Calculated properties

TiTaAl2 (space group I4/mmm) by r2SCAN meta-GGA → ΔH_f -0.38 eV per atom
YCI (space group C2/m, No. 12) by r2SCAN+D4 → ΔH_f -1.06 eV per atom
Li2CaTiO4 (space group I-42m, No. 121) by r2SCAN meta-GGA → ΔH_f -2.93 eV per atom
ZnIn2SiAs4 (space group I-4, No. 82) by r2SCAN meta-GGA → ΔH_f -0.32 eV per atom